{"formula": "GaN(0001) (0.75 ML OH and 0.25 ML H2O filling the Ga top sites) + 3.8 HF adsorbed per nm²", "case": "surface unit cell of 1.05 nm²", "xc": "HSE06//r2SCAN+rVV10", "remark": "a rebuilt layer, which a real surface needn't reach; the polar slab has an unscreened field; the starting surface has a lower form", "valence band maximum of the slab's upper half relative to vacuum [eV]": -8.00, "lowest unoccupied state in the upper half of the slab, referenced to the vacuum level [eV]": -3.64}